First-principles data

a-HfO2 with OH coverage of 6.7 nm⁻², surface Hf atom (bonded to 6 O, and to N of the adsorbate; 3.1 Å below the adsorbate-free surface's top heavy atom) beside the adsorbed product of the step O-H* + O-Hf(C5H5)(NMe2)2* → (O)2Hf(C5H5)(NMe2)* + HNMe2 (earlier: HfCp(NMe2)3 binds at O-H and loses NMe2 as HNMe2), θ = 0.84 nm⁻²
functional: r2SCAN ΔSCF on r2SCAN+rVV10 geometries
remark: its lab check passed, but had no case like this; one small patch, and a learned potential made the glass; the product may have lower forms; less sure for a transition metal in a compound
core-level Hf 4f7/2 binding-energy shift (relative to the substrate's own line): 0.44 eV
initial-state part of the Hf 4f7/2 shift (relative to the substrate's own line): 0.44 eV
final-state (screening) part of the Hf 4f7/2 shift (relative to the substrate's own line): 0.00 eV